- MgZnO2 (Pmc2₁) with 12.5% Sn substitution for Zn (2.6×10²¹ cm⁻³), ordered alloy, periodic dopants in charge state q = 0, undoped lattice parameters from r2SCAN, w/o SOC: TASK on r²SCAN geometries (remark: not checked against measurements; the host is distorted throughout the cell) theoretical lowest in-gap impurity band centre, E − E_VBM 0.09 eV, theoretical bottom of the lowest dopant-induced band in the gap, with respect to the VBM -0.02 eV, theoretical upper edge of the lowest in-gap impurity band above the VBM 0.15 eV, occupancy of the lowest in-gap impurity band 100 %, PDOS weight on Sn of the lowest in-gap impurity state 7 %, Sn neighbor projection of the lowest in-gap impurity band 20 %